NbBe2B2 in No. 139 by PBEsol, at 300 K with vibrations -> volume at 300 K with vibrations by PBEsol 8.66 Å³ per atom